gas-phase reaction CaEt2 → CaHEt + C2H4; r2SCAN-D4//PBE0-D3(BJ) (remark: not checked against measurements); reaction enthalpy at 298 K: 99.8 kJ mol⁻¹
the gas-phase reaction AlH2(N(CH3)2) → AlH3 + CH3NCH2; optB88-vdW//PBE0-D3(BJ) (remark: the same calculation in ωB97M-V missed its lab check); reaction enthalpy at 298 K: 182.7 kJ mol⁻¹
gas-phase reaction Sc(acac)3 → Sc(CH3C(O)CHC(CH2)O)(acac) + Hacac, Hacac: acetylacetone (enol), acac: acetylacetonate; ωB97M(2)//PBE0-D3(BJ) (remark: not checked against measurements); reaction enthalpy at 298 K: 296.5 kJ mol⁻¹
gas-phase reaction GaCl2(OtBu) → GaCl2(OH) + Me2C=CH2; PBE0-D3(BJ) (remark: not checked against measurements); reaction enthalpy at 298 K: 66.1 kJ mol⁻¹; molar reaction entropy Δ_rS_m at 298 K and 1 bar: 186 J/(mol K)